DFT results

| formula | system | theory | remark | Zn 2p chemical shift in binding energy, referenced to the average of all Zn sites in the defect-free film [eV] |
|---|---|---|---|---|
| a-InGaZnO<sub>4</sub> (cooling rate 3 K/ps) | Zn atom (neighbours O at 1.88, 1.91, 2.08 and 2.39 Å; nearest metal Zn at 3.08 Å; 2.67 Å from the defect) at interstitial H (charge +1; as a hydroxyl; nearest metals Zn at 2.6 Å, Ga at 2.6 Å, Zn at 2.7 Å, In at 2.8 Å and In at 3.2 Å) | HSE06 ΔSCF on r²SCAN geometries | not checked against measurements; a learned potential made the glass; includes a lasting rearrangement of the glass; without the cell's charged background, about 0.2 eV higher per unit of positive charge | 0.73 |